DFT results

Within r²SCAN, F diffusion along the coincidence interface between Mo (110) and the Ti-terminated (111) face of TiN (14:13 lattice match, 0.8° rotation, strains of 0.2% and -2.7% in TiN) (remark: this method missed its lab check; an idealized interface) is found to have a migration barrier of the interstitial F (along [-111]) of 1.39 eV and a migration barrier of the interstitial F (along [1-12]) of 1.39 eV. F diffusion along the Σ7 (321)[-111] symmetric tilt grain boundary in bcc Mo was studied in PBEsol (remark: the same calculation in r2SCAN missed its lab check), where its migration barrier of the interstitial F (along [-111]) equals 0.46 eV and its migration barrier of the interstitial F (along [1-45]) equals 2.61 eV.